DFT results

Crystal	Case	Theory	Remark	Result
gaseous TiO	name: titanium monoxide	ωB97M-V//ωB97X-D3(BJ)	-	adiabatic ionization potential 6.77 eV
gaseous [CuCl]2	name: copper monochloride dimer	ωB97M-V//ωB97X-D3(BJ)	not checked against measurements	adiabatic ionization potential 8.99 eV; electron affinity (vertical) 0.49 eV; adiabatic EA with rearrangement of the anion 1.58 eV; E(neutral) − E(anion) at the rearranged anion geometry 2.26 eV
gaseous TeH(NEtMe)	name: (ethylmethylamido)hydridotellurium	ωB97M-V//ωB97X-D3(BJ)	not checked against measurements; the ion is at best metastable	adiabatic ionization potential 7.41 eV
gaseous SiFClI	name: chlorofluoroiodosilyl radical	CCSD(T)//ωB97X-D3(BJ)	-	adiabatic ionization potential 7.78 eV